First-principles data

HSE06 gives CdMn2UO6 (space group R3) (temperature: 300) a four-phonon scattering rate normalized to the total rate for heat-carrying phonons at room temperature (BTE at the HSE06 level) of 17.4 % and a thermal-conductivity-weighted median phonon mean free path at room temperature from HSE06 BTE calculations of 15.2 nm.